hexagonal AgAl2CuO4 (space group No. 187), -1.2% biaxial strain in the (0001) plane by PBEsol (remark: without LO-TO splitting) → highest phonon wavenumber at q = 0 (without LO–TO splitting) 824 cm-1